At the DFT (PBEsol) level, wolframite-type NbO4Sc (space group P2/c, No. 13) (remark: doubtful) shows a hole effective mass (harmonic mean over directions) of 2.547 m_e.

According to vdW-DF3-opt1, LiTlBr4 (space group C2/m) has a formation energy per atom of -1.11 eV per atom.

According to DFT (PBEsol), Ag2Ge3Pd2Sr2Zn (space group P2, No. 3) (2/2 SL) has a density of states within about 0.4 eV of the Fermi energy of 0.456 states/eV per atom.

Experiment gives RhSi (P213) a formation enthalpy of -122.17 kJ/mol, or -0.63312 eV/atom. At the SG4 level, RhSi (space group Pnma) shows a formation energy per atom of -0.93 eV per atom.

According to DFT (PBEsol), NbPt3 (space group I4/mmm, No. 139) has a formation energy per atom of -0.68 eV per atom.

At the DFT (PBEsol) level, GaRhZn2 (space group P21/m, No. 11) shows a density of states within about 0.4 eV of the Fermi energy of 0.346 states/eV per atom.

At the hybrid DFT (HSE06) level, ordered KBr0.5Cl0.5 (space group P4/mmm, No. 123) (1/1 SL) shows a calculated energy band gap of 5.94 eV.

According to r²SCAN+SOC, A15 IrMo3 has a mean atomic volume of 15.3 Å^3/atom.

According to DFT (PBEsol), RbGdSeS (space group P2/m) has a maximum spin magnetic moment on a single atom of 6.929 μB.

According to SG4, HfNZr (space group P2/m, No. 10) (remark: doubtful: it includes the strain energy of another functional's geometry) has a formation energy per atom of -1.32 eV per atom.

According to TM, Zr2Mn2Co2SnPb (space group P-4m2) (1 + 1 superlattice) (remark: not the ground state; doubtful: it includes the strain energy of another functional's geometry) has a formation energy per atom of -0.11 eV per atom.

According to DFT (PBEsol), CoVS3 (space group P21/m) has a mean atomic volume of 14.3 Å^3/atom.

According to hybrid DFT (HSE06), CsRbAgCuTe2 (space group P-6m2) (2 + 2 superlattice) has a ρ of 5.098 g/cm³, a mean NN distance of 3.092 Å, a length of lattice vector a of 4.699 Å, a c of 21.97 Å, a Cs–neighbour distance averaged over the 12 closest atoms of 3.935 Å and a Rb–neighbour distance averaged over the 12 closest atoms of 3.788 Å.

At the hybrid DFT (HSE06) level, GeSiY (space group P6/mmm, No. 191) (4/4 SL) shows a density of states within about 0.4 eV of the Fermi energy of 0.441 states/eV per atom.

According to DFT (r2SCAN), BCW4 (space group Pca21, No. 29) (2/2 SL) has a B–neighbour distance averaged over the 6 closest atoms of 2.147 Å.

At the DFT-LDA level, CoFe2Mn (space group P4/mmm, No. 123) (1/1 SL) shows a total magnetic moment per atom of 1.73 μ_B/atom.